Relaxed structures from a DFT study of interstitial K at the 90° Shockley partial in Si (Fd-3m)

They can include metastable forms and reference structures, such as a clean host or a free molecule. Learned potentials proposed many of the starting structures, and made any amorphous part.

The defect in the dipole's cell (KSi576, charge -1), relaxed in r2SCAN:
577
Lattice="18.8433 -18.9121 -0.0004 21.0148 18.9121 -0.0003 0 0 15.3992" pbc="T T T"
Si 16.456 -13.008 0.022
Si 23.099 -12.98 0.031
Si 18.671 -12.211 0.021
Si 25.271 -12.137 0.032
Si 11.93 -9.853 0.009
Si 7.475 -6.637 0.026
Si 9.71 -5.782 0.026
Si 9.701 -3.368 0.049
Si 30.664 3.454 0.017
Si 30.694 5.848 0
Si 32.941 6.659 0.013
Si 28.487 9.884 0.004
Si 15.187 12.162 0.022
Si 21.77 12.198 0.011
Si 23.981 12.996 0.024
Si 17.302 15.291 0.003
Si 19.465 16.137 0.044
Si 21.023 -16.149 0.067
Si 16.553 -15.369 0.059
Si 31.971 -2.839 0.119
Si 5.083 -2.745 0.079
Si 38.088 -0.408 0.082
Si 2.522 0.408 0.133
Si 35.875 0.37 0.065
Si 35.36 2.709 0.062
Si 8.649 2.899 0.117
Si 4.353 3.576 0.079
Si 23.891 15.355 0.056
Si 4.766 -0.388 0.221
Si 9.095 0.621 0.514
Si 32.518 -0.61 0.723
Si 11.362 0.629 1.415
Si 15.74 -0.399 1.695
Si 28.865 -0.433 1.732
Si 19.897 -3.553 1.839
Si 13.15 -3.473 1.814
Si 15.448 -2.744 1.818
Si 22.133 -2.744 1.843
Si 34.68 -0.588 1.827
Si 22.402 -0.392 1.789
Si 18 0.386 1.771
Si 24.66 0.404 1.765
Si 18.283 2.732 1.823
Si 24.952 2.753 1.845
Si 11.777 2.91 1.778
Si 20.516 3.543 1.842
Si 13.991 3.596 1.803
Si 14.056 5.935 1.846
Si 19.796 -12.997 1.948
Si 15.278 -12.264 1.935
Si 21.992 -12.195 1.949
Si 15.277 -9.878 1.908
Si 21.96 -9.84 1.912
Si 28.53 -9.791 1.872
Si 17.512 -9.08 1.904
Si 10.814 -9.017 1.931
Si 24.157 -9.024 1.91
Si 30.751 -6.773 1.878
Si 17.554 -6.711 1.87
Si 24.186 -6.678 1.88
Si 10.831 -6.615 1.939
Si 13.088 -5.853 1.864
Si 19.788 -5.914 1.87
Si 26.393 -5.89 1.869
Si 26.476 -3.544 1.852
Si 28.689 -2.788 1.883
Si 27.242 3.506 1.853
Si 34.054 5.803 1.931
Si 20.632 5.902 1.871
Si 27.324 5.885 1.885
Si 16.265 6.696 1.866
Si 22.863 6.697 1.883
Si 29.571 6.688 1.916
Si 9.69 6.804 1.859
Si 16.289 9.039 1.905
Si 22.903 9.06 1.91
Si 29.598 9.074 1.927
Si 11.909 9.821 1.871
Si 18.489 9.837 1.905
Si 25.132 9.852 1.921
Si 18.46 12.188 1.935
Si 25.114 12.221 1.948
Si 20.659 12.982 1.94
Si 17.711 -16.156 1.98
Si 19.901 -15.353 1.984
Si 32.945 -6.02 1.977
Si 6.323 -5.878 1.961
Si 32.929 -3.702 2.047
Si 6.254 -3.508 1.996
Si 35.097 -2.889 1.958
Si 8.475 -2.646 2.011
Si 39.101 0.402 2.018
Si 31.709 2.65 1.992
Si 5.442 2.77 2.017
Si 34.055 3.385 1.952
Si 7.57 3.664 2.029
Si 7.513 5.996 1.962
Si 20.566 15.333 1.969
Si 22.756 16.146 1.986
Si 1.471 -0.402 2.051
Si 5.814 0.423 2.182
Si 31.013 0.36 2.155
Si 8.093 -0.309 2.373
Si 12.376 -0.305 3.412
Si 14.667 0.403 3.593
Si 16.551 -3.544 3.748
Si 12.03 -2.647 3.731
Si 19.081 -0.408 3.701
Si 25.627 -0.391 3.735
Si 21.335 0.401 3.723
Si 27.85 0.372 3.674
Si 14.996 2.746 3.72
Si 17.22 3.528 3.748
Si 10.776 3.762 3.728
Si 18.636 -9.859 3.831
Si 11.932 -9.849 3.849
Si 25.233 -9.821 3.839
Si 14.17 -9.051 3.825
Si 20.851 -9.06 3.83
Si 27.43 -9.042 3.798
Si 14.201 -6.671 3.791
Si 20.884 -6.701 3.799
Si 27.436 -6.721 3.792
Si 29.654 -6.036 3.794
Si 16.455 -5.907 3.788
Si 23.098 -5.895 3.8
Si 29.673 -3.728 3.791
Si 23.197 -3.54 3.773
Si 18.811 -2.759 3.757
Si 25.417 -2.747 3.771
Si 35.651 0.33 3.826
Si 28.319 2.714 3.81
Si 21.602 2.752 3.765
Si 23.86 3.545 3.779
Si 17.328 5.881 3.784
Si 23.968 5.908 3.806
Si 10.784 6.067 3.771
Si 13.001 6.748 3.774
Si 19.541 6.69 3.798
Si 26.219 6.686 3.82
Si 19.579 9.047 3.829
Si 13.006 9.07 3.8
Si 26.255 9.065 3.844
Si 15.211 9.821 3.841
Si 21.793 9.844 3.839
Si 21.01 -16.156 3.92
Si 16.503 -15.394 3.872
Si 16.443 -13.025 3.856
Si 23.087 -12.993 3.881
Si 18.658 -12.222 3.86
Si 25.259 -12.155 3.88
Si 7.479 -6.645 3.882
Si 9.711 -5.785 3.878
Si 9.703 -3.37 3.9
Si 31.802 -2.855 3.945
Si 5.079 -2.746 3.933
Si 37.95 -0.432 3.866
Si 35.278 2.676 3.863
Si 30.617 3.538 3.866
Si 4.342 3.567 3.931
Si 30.674 5.902 3.858
Si 32.944 6.665 3.854
Si 28.492 9.873 3.866
Si 15.186 12.151 3.9
Si 21.766 12.203 3.868
Si 17.365 12.966 3.874
Si 23.978 12.998 3.877
Si 17.296 15.309 3.919
Si 23.885 15.357 3.91
Si 19.463 16.135 3.896
Si 2.494 0.399 4.004
Si 8.651 2.9 3.966
Si 4.75 -0.391 4.086
Si 31.208 -0.598 4.279
Si 9.099 0.622 4.363
Si 32.942 0.843 4.74
Si 11.363 0.63 5.265
Si 29.016 -0.654 5.413
Si 15.744 -0.4 5.543
Si 18.005 0.386 5.618
Si 11.776 2.911 5.628
Si 28.527 -9.792 5.721
Si 30.738 -6.768 5.736
Si 17.565 -6.692 5.718
Si 24.159 -6.708 5.729
Si 13.091 -5.857 5.714
Si 19.795 -5.906 5.719
Si 26.364 -5.944 5.717
Si 26.421 -3.612 5.697
Si 13.154 -3.476 5.664
Si 19.894 -3.549 5.687
Si 28.635 -2.937 5.707
Si 15.453 -2.746 5.668
Si 22.124 -2.744 5.692
Si 22.373 -0.392 5.67
Si 24.614 0.408 5.674
Si 18.284 2.734 5.672
Si 24.942 2.754 5.717
Si 31.983 2.82 5.669
Si 20.518 3.541 5.692
Si 27.231 3.513 5.739
Si 13.989 3.597 5.652
Si 14.053 5.935 5.694
Si 20.632 5.9 5.72
Si 16.266 6.683 5.712
Si 22.864 6.696 5.733
Si 9.691 6.803 5.708
Si 16.295 9.019 5.749
Si 11.908 9.825 5.725
Si 17.665 -16.163 5.804
Si 19.868 -15.367 5.828
Si 13.121 -12.968 5.784
Si 19.775 -13.01 5.793
Si 15.342 -12.19 5.776
Si 21.974 -12.211 5.797
Si 21.942 -9.858 5.761
Si 15.308 -9.827 5.753
Si 17.536 -9.052 5.751
Si 10.819 -9.026 5.783
Si 24.138 -9.05 5.759
Si 10.834 -6.622 5.789
Si 32.916 -5.953 5.81
Si 6.325 -5.881 5.813
Si 6.257 -3.51 5.845
Si 34.99 -2.758 5.807
Si 34.671 -0.402 5.82
Si 38.957 0.383 5.841
Si 34.211 3.592 5.789
Si 27.322 5.888 5.755
Si 7.513 5.995 5.811
Si 29.578 6.667 5.802
Si 22.904 9.058 5.76
Si 29.604 9.06 5.799
Si 18.487 9.837 5.759
Si 25.133 9.851 5.773
Si 18.457 12.188 5.796
Si 25.115 12.22 5.798
Si 20.65 12.994 5.796
Si 20.555 15.35 5.828
Si 22.745 16.151 5.839
Si 32.847 -3.607 5.886
Si 8.477 -2.647 5.86
Si 1.379 -0.405 5.897
Si 5.444 2.769 5.864
Si 7.571 3.664 5.878
Si 5.824 0.424 6.027
Si 8.1 -0.31 6.221
Si 12.378 -0.304 7.261
K 31.444 0.34 7.322
Si 28.078 0.292 7.434
Si 14.669 0.404 7.442
Si 25.764 -0.419 7.534
Si 14.203 -6.67 7.645
Si 20.883 -6.7 7.65
Si 27.422 -6.741 7.647
Si 16.457 -5.907 7.64
Si 16.553 -3.545 7.602
Si 23.187 -3.54 7.618
Si 18.813 -2.76 7.612
Si 25.406 -2.763 7.61
Si 12.032 -2.647 7.58
Si 19.065 -0.408 7.561
Si 21.31 0.403 7.589
Si 14.994 2.749 7.57
Si 28.406 2.659 7.621
Si 21.596 2.753 7.621
Si 17.218 3.528 7.599
Si 23.853 3.551 7.64
Si 10.775 3.762 7.579
Si 17.326 5.882 7.636
Si 10.782 6.067 7.622
Si 13 6.745 7.624
Si 19.54 6.687 7.647
Si 13.004 9.066 7.649
Si 16.545 -15.363 7.736
Si 16.453 -12.999 7.711
Si 23.081 -12.999 7.727
Si 18.668 -12.213 7.716
Si 25.254 -12.164 7.729
Si 18.638 -9.851 7.683
Si 11.935 -9.843 7.709
Si 25.224 -9.832 7.689
Si 14.177 -9.05 7.678
Si 20.852 -9.06 7.682
Si 27.422 -9.058 7.651
Si 7.481 -6.645 7.735
Si 29.637 -6.047 7.66
Si 23.097 -5.899 7.652
Si 9.714 -5.787 7.728
Si 29.634 -3.744 7.676
Si 9.705 -3.371 7.749
Si 35.334 2.767 7.74
Si 30.75 3.402 7.697
Si 30.732 5.817 7.714
Si 23.966 5.912 7.66
Si 26.217 6.692 7.678
Si 32.965 6.674 7.713
Si 19.579 9.043 7.677
Si 26.256 9.069 7.698
Si 15.209 9.818 7.665
Si 21.791 9.845 7.686
Si 28.494 9.872 7.724
Si 15.181 12.145 7.702
Si 21.766 12.204 7.713
Si 17.344 13.003 7.708
Si 23.978 13 7.723
Si 17.241 15.363 7.737
Si 19.421 16.158 7.747
Si 21.001 -16.157 7.758
Si 5.08 -2.744 7.778
Si 37.905 -0.4 7.797
Si 2.485 0.399 7.817
Si 35.618 0.402 7.81
Si 8.65 2.9 7.816
Si 4.336 3.562 7.775
Si 23.887 15.36 7.754
Si 31.777 -2.902 7.882
Si 4.744 -0.39 7.913
Si 9.103 0.623 8.211
Si 11.366 0.631 9.115
Si 28.87 -0.674 9.422
Si 15.737 -0.4 9.396
Si 26.342 -3.659 9.549
Si 13.152 -3.476 9.515
Si 19.903 -3.549 9.542
Si 15.451 -2.746 9.519
Si 22.139 -2.745 9.548
Si 22.418 -0.395 9.492
Si 17.995 0.387 9.474
Si 24.687 0.394 9.473
Si 18.277 2.735 9.524
Si 24.977 2.743 9.546
Si 11.777 2.914 9.478
Si 20.51 3.542 9.542
Si 13.99 3.601 9.503
Si 14.052 5.942 9.547
Si 13.091 -13.018 9.647
Si 19.786 -13.004 9.646
Si 15.322 -12.217 9.637
Si 21.981 -12.212 9.649
Si 21.94 -9.862 9.613
Si 15.298 -9.845 9.609
Si 28.523 -9.799 9.574
Si 17.53 -9.061 9.605
Si 24.132 -9.063 9.612
Si 10.82 -9.024 9.638
Si 30.747 -6.787 9.588
Si 17.563 -6.698 9.571
Si 24.142 -6.728 9.585
Si 10.833 -6.621 9.642
Si 26.34 -5.979 9.573
Si 13.09 -5.857 9.566
Si 19.797 -5.908 9.573
Si 28.524 -2.969 9.573
Si 31.094 -1.389 9.579
Si 27.281 3.481 9.555
Si 20.629 5.899 9.569
Si 27.343 5.864 9.585
Si 29.606 6.625 9.642
Si 16.262 6.698 9.561
Si 22.858 6.7 9.582
Si 9.687 6.798 9.56
Si 16.287 9.04 9.595
Si 29.615 9.035 9.641
Si 22.902 9.062 9.608
Si 11.905 9.811 9.578
Si 18.483 9.846 9.598
Si 25.129 9.857 9.62
Si 18.451 12.201 9.623
Si 25.114 12.226 9.645
Si 20.649 12.997 9.635
Si 17.694 -16.149 9.668
Si 19.891 -15.357 9.68
Si 32.962 -6.074 9.662
Si 6.324 -5.874 9.659
Si 32.897 -3.772 9.739
Si 6.257 -3.505 9.691
Si 34.988 -2.784 9.684
Si 8.478 -2.646 9.707
Si 1.435 -0.401 9.734
Si 39.046 0.406 9.688
Si 31.948 2.665 9.72
Si 5.438 2.769 9.711
Si 34.179 3.522 9.674
Si 7.567 3.662 9.727
Si 7.508 5.992 9.662
Si 20.552 15.353 9.661
Si 22.746 16.15 9.679
Si 34.596 -0.429 9.803
Si 5.817 0.423 9.865
Si 8.095 -0.308 10.064
Si 32.363 0.375 10.335
Si 12.375 -0.305 11.112
Si 27.961 0.32 11.342
Si 14.665 0.403 11.293
Si 12.03 -2.647 11.43
Si 19.082 -0.408 11.4
Si 25.7 -0.406 11.415
Si 21.338 0.399 11.418
Si 14.993 2.747 11.42
Si 17.215 3.533 11.449
Si 10.775 3.764 11.429
Si 18.643 -9.847 11.536
Si 25.232 -9.825 11.543
Si 14.173 -9.054 11.531
Si 20.857 -9.055 11.535
Si 27.429 -9.047 11.505
Si 14.202 -6.673 11.496
Si 20.887 -6.698 11.505
Si 27.439 -6.728 11.499
Si 29.661 -6.042 11.513
Si 16.456 -5.908 11.49
Si 23.1 -5.895 11.508
Si 29.629 -3.74 11.492
Si 16.553 -3.545 11.451
Si 23.194 -3.539 11.487
Si 18.815 -2.759 11.461
Si 25.413 -2.757 11.482
Si 28.381 2.663 11.489
Si 21.603 2.751 11.459
Si 23.861 3.544 11.466
Si 17.323 5.889 11.484
Si 23.969 5.907 11.497
Si 10.782 6.069 11.475
Si 19.538 6.689 11.492
Si 26.221 6.685 11.505
Si 12.999 6.751 11.48
Si 19.578 9.045 11.517
Si 13.005 9.074 11.509
Si 26.256 9.064 11.536
Si 15.217 9.806 11.54
Si 21.79 9.847 11.532
Si 21.01 -16.153 11.615
Si 16.567 -15.351 11.595
Si 16.464 -12.992 11.567
Si 23.087 -12.993 11.582
Si 18.678 -12.206 11.567
Si 25.26 -12.158 11.583
Si 11.932 -9.853 11.561
Si 7.479 -6.645 11.576
Si 9.712 -5.785 11.577
Si 9.703 -3.37 11.599
Si 31.745 -2.817 11.578
Si 5.08 -2.742 11.625
Si 38.03 -0.4 11.624
Si 35.803 0.41 11.605
Si 35.373 2.756 11.595
Si 30.729 3.37 11.628
Si 4.343 3.567 11.629
Si 30.718 5.794 11.587
Si 32.953 6.66 11.574
Si 28.494 9.871 11.556
Si 15.204 12.128 11.59
Si 21.765 12.206 11.557
Si 17.366 12.984 11.557
Si 23.978 13.001 11.571
Si 17.281 15.336 11.584
Si 23.887 15.36 11.6
Si 19.453 16.149 11.593
Si 2.51 0.405 11.67
Si 8.649 2.902 11.665
Si 4.76 -0.386 11.765
Si 9.097 0.624 12.059
Si 31.405 -0.583 12.386
Si 11.361 0.63 12.963
Si 29.097 -0.573 13.155
Si 15.743 -0.4 13.242
Si 18.004 0.388 13.314
Si 24.638 0.404 13.341
Si 11.775 2.911 13.328
Si 28.535 -9.783 13.427
Si 17.562 -6.696 13.422
Si 24.183 -6.687 13.435
Si 13.089 -5.858 13.416
Si 19.794 -5.907 13.424
Si 26.392 -5.911 13.423
Si 26.462 -3.573 13.409
Si 13.152 -3.476 13.364
Si 19.896 -3.549 13.395
Si 28.681 -2.863 13.414
Si 15.451 -2.746 13.368
Si 22.128 -2.742 13.403
Si 22.389 -0.392 13.356
Si 18.282 2.737 13.369
Si 24.948 2.753 13.393
Si 20.517 3.543 13.386
Si 27.237 3.509 13.393
Si 13.989 3.595 13.353
Si 14.054 5.934 13.395
Si 20.631 5.902 13.414
Si 27.322 5.884 13.431
Si 16.265 6.687 13.42
Si 22.863 6.696 13.424
Si 9.694 6.811 13.413
Si 11.913 9.84 13.437
Si 18.492 9.829 13.447
Si 17.701 -16.15 13.531
Si 19.897 -15.351 13.537
Si 13.11 -13.012 13.498
Si 19.792 -12.996 13.5
Si 15.332 -12.207 13.491
Si 21.99 -12.197 13.501
Si 15.302 -9.84 13.461
Si 21.956 -9.843 13.465
Si 17.531 -9.058 13.456
Si 10.816 -9.024 13.486
Si 24.153 -9.031 13.463
Si 30.761 -6.748 13.45
Si 10.831 -6.62 13.491
Si 32.955 -5.976 13.497
Si 6.322 -5.876 13.504
Si 32.893 -3.642 13.518
Si 6.254 -3.506 13.539
Si 35.036 -2.781 13.507
Si 34.836 -0.407 13.546
Si 39.094 0.409 13.546
Si 34.214 3.532 13.528
Si 7.517 6 13.514
Si 29.578 6.662 13.475
Si 16.295 9.025 13.459
Si 22.902 9.059 13.453
Si 29.603 9.057 13.481
Si 25.131 9.851 13.464
Si 18.469 12.176 13.468
Si 25.113 12.221 13.492
Si 20.66 12.989 13.488
Si 20.569 15.345 13.513
Si 22.759 16.149 13.532
Si 8.475 -2.645 13.557
Si 1.468 -0.399 13.59
Si 31.999 2.688 13.598
Si 5.447 2.773 13.563
Si 7.574 3.668 13.578
Si 5.824 0.426 13.72
Si 8.098 -0.308 13.916
Si 32.669 0.415 14.019
Si 12.376 -0.304 14.96
Si 14.668 0.403 15.141
Si 28.052 0.357 15.114
Si 25.758 -0.39 15.226
Si 14.199 -6.674 15.346
Si 16.452 -5.91 15.341
Si 16.549 -3.546 15.302
Si 23.211 -3.53 15.326
Si 18.807 -2.76 15.311
Si 25.436 -2.734 15.321
Si 12.029 -2.645 15.279
Si 19.068 -0.408 15.253
Si 21.314 0.404 15.275
Si 14.996 2.747 15.269
Si 28.357 2.706 15.306
Si 21.596 2.755 15.313
Si 17.221 3.528 15.299
Si 23.853 3.55 15.322
Si 10.775 3.761 15.279
Si 17.329 5.882 15.339
Si 10.785 6.065 15.323
Si 13.003 6.743 15.326
Si 19.543 6.688 15.345
Si 18.641 -9.851 15.386
Si 25.254 -9.797 15.391
Si 14.169 -9.056 15.381
Si 20.856 -9.053 15.384
Si 27.454 -9.002 15.354
Si 20.891 -6.695 15.352
Si 27.484 -6.668 15.351
Si 23.107 -5.886 15.352
Si 29.703 -5.921 15.364
Si 29.757 -3.573 15.376
Si 23.963 5.913 15.351
Si 26.213 6.69 15.361
Si 19.581 9.044 15.375
Si 13.011 9.063 15.351
Si 26.252 9.069 15.389
Si 15.211 9.829 15.383
Si 21.795 9.84 15.384
Si 17.377 12.955 15.394
